First-principles data

PET-MAD-S 1.6+D3(BJ) (machine-learned potential) run on HfCl₄ (P2/c), +1% isotropic strain within the (001) plane finished: ΔE vs. the undeformed cell = 0.328 meV/atom, average in-plane normal stress (+ tensile, − compressive) = 0.184 GPa
DFT (PBEsol) run on Sr₂Mn₄Si₃Ge (Amm2), 8 GPa finished: volume = 16 Å3/atom